Simulation summary

compound  case  functional  remark  electron affinity [eV]
SnGeS₄  2D sheet  HSE06+D3(BJ)  -  5.3
SnO  sheet, +2.4% uniaxial strain along a shortest lattice vector  HSEsol  -  2.2
W2MoS4Se2  sheet, +1% biaxial strain in its plane  DFT (PBEsol)  doubtful  4.2
BiSb₃Se₆  2D sheet  HSE06@PBE  -  4.8